Simulation summary

| compound | symmetry | case | method | remark | result | expt. |
|---|---|---|---|---|---|---|
| cubic barium silicide | - | Bi_Si defect, on 1 of 32 sublattice sites | SOGGA11-X | - | net spin magnetic moment per cell 1 Bohr magnetons; largest atomic spin magnetic moment 0.062 Bohr magnetons | - |
| Mo4 W3 | I4/mmm, no. 139 | neutral V_W defect (next to 8 Mo), in the tungsten-rich limit, using a cell of 35 atoms | r2SCAN+SOC | - | formation energy 3.2 eV | - |
| Y2Pd2Cu3 | C2/m | (110) surface, 7.7 Å film | rev-vdW-DF2 | - | near-Fermi-level density of states (DOS, window half-width ≈ 0.2 eV) 0.581 states/eV per atom | - |
| Hf2 S3 Se5 Sn2 | P3m1, no. 156 | neutral Se_Sn defect (next to 6 Se), supercell size: 36 atoms | rVV10 | - | calculated largest gap near EF 0.450 eV; calculated ε(lowest unoccupied) − ε(highest occupied) 0.450 eV | - |
| Au1 Pt2 | I4/mmm, no. 139 | (110) slab, 4.0 Å thick layer | r2SCAN+SOC | - | near-Fermi-level density of states (DOS, window half-width ≈ 0.2 eV) 1.370 states/eV per atom | - |
| BaAuGa | P213 | (001) surface, 6.9 Å film | hybrid DFT (HSE06) | - | ionization potential 2.8 eV | - |
| Al6 Cu7 | R3̄m, no. 166 | (101̄1) slab, 8.3 Å thick layer | EAM (force field) | - | surface energy σ 1.3 J m⁻² | - |
| Hf1 P2 Sc1 | R3̄m, no. 166 | - | hybrid DFT (HSE06) | - | calculated Eg 0.0 eV | - |
| Br10 Ni1 Y6 | P1̄, no. 2 | (010) slab, 8.1 Å thick layer | DFT (LDA) | - | calculated direct gap Eg,dir 0.639 eV | - |
| MoInF6 | R-3 | Nb substituting for Mo, 1 in 4 | hybrid DFT (HSE06) | doubtful: two programs disagree under PBEsol | energy of substitution -1.4 eV | - |
| D03 trimanganese silicide | - | Cu_Mn defect (next to 8 Mn), on 1 of 24 sublattice sites | DFT (r2SCAN) | doubtful: the cells may be in different spin or electronic states, so their differences needn't come from the stated change | mean dopant–neighbour distance over the 8 closest atoms 2.512 Å | - |
| Ga1 N4 P1 Zn2 | Pmn2₁, no. 31 | - | r2SCAN+D3(BJ)-ATM | - | direction-averaged hole mass mh (harmonic mean) 1.077 m_e; highest phonon frequency at q = 0 for the cell used in the calculation 920.8 cm⁻¹ | - |
| Cr1 Fe2 V1 | F4̄3m, no. 216 | - | DFT (PBEsol) | - | near-Fermi-level density of states (DOS, window half-width ≈ 0.4 eV) 1.065 states/eV per atom; spin polarisation of the electronic states near the Fermi level 23.76 %; largest atomic spin magnetic moment 1.832 Bohr magnetons | - |
| Ag2 In1 Sr2 | C2/c, no. 15 | (010) slab, 12.2 Å thick layer | MS-B86bl | doubtful: it includes the strain energy of another functional's geometry | surface energy σ 0.6 J m⁻² | - |
| Ca3 In1 Ni8 | R3m, no. 160 | Mn_Ni defect (site 3 of 4), 4.17% Mn doping | hybrid DFT (HSE06) | - | near-Fermi-level density of states (DOS, window half-width ≈ 0.4 eV) 0.304 states/eV per atom; spin polarisation of the electronic states near the Fermi level 7.91 %; net spin magnetic moment per cell 13.95 Bohr magnetons; largest atomic spin magnetic moment 3.962 Bohr magnetons | - |
| silver tetrathioarsenate (Ag₃AsS₄) | I4̄2m, no. 121 | (100) slab, 11.3 Å thick layer | DFT (LDA) | - | electron affinity 4.9 eV | - |
| O4 Ta1 Ti1 | P2/c, no. 13 | - | DFT (PBEsol) | - | cell volume per atom 11 Å³/atom | - |
| chalcopyrite CuGaSe2 | I-42d | Rh substituting for Cu, 1 in 8 | DD-RSH-CAM | - | calculated largest gap near EF 0.707 eV; calculated ε(lowest unoccupied) − ε(highest occupied) 0.000 eV; net spin magnetic moment per cell 2 Bohr magnetons; largest atomic spin magnetic moment 1.379 Bohr magnetons | undoped CuGaSe2 (I-42d): band gap 1.68 eV (bulk) |
| As1 Ni2 | Fm3̄m, no. 225 | (111) slab, 9.3 Å thick layer | PBEsol+DMFT | - | calculated Eg 0.0 eV | - |
| pyrite iridium dioxide | - | - | HSE12s | - | near-Fermi-level density of states (DOS, window half-width ≈ 0.4 eV) 0.545 states/eV per atom | - |
| Ga3Al5P8 | R3m | neutral Ga vacancy (site 3 of 3), 48-atom cell | TPSSh | - | calculated ε(lowest unoccupied) − ε(highest occupied) 0.000 eV | - |
| Cu2 O4 Sn1 Zn1 | Pmm2, no. 25 | Al_Zn defect, on 1 of 4 sublattice sites | DFT (r2SCAN) | doubtful: it includes the strain energy of another functional's geometry | energy of substitution -3.0 eV | - |
| La1 Ru1 Sn1 | C2/m, no. 12 | (001) slab, 14.9 Å thick layer | DFT (r2SCAN) | - | calculated Eg 0.0 eV | - |
| UAsSb | P4/nmm | Si substituting for As, 1 in 8 | DFT (PBEsol) | - | energy of substitution 1.4 eV | - |